Simulation summary

At the Boltzmann equation in r2SCAN level, LiLu2AgMg8S12 (No. 5) (temperature: 450) shows a mean lattice thermal conductivity at 450 K by the Boltzmann equation in r2SCAN of 1.13 W/(m K), a lattice thermal conductivity in its worst direction at 450 K by the Boltzmann equation in r2SCAN of 1.09 W/(m K), a ratio of the best direction's lattice thermal conductivity to the worst's at 450 K by the Boltzmann equation in r2SCAN of 1.06 and a mean width of the phonons, as a share of their frequency, at 450 K by the Boltzmann equation in r2SCAN of 6.80 %.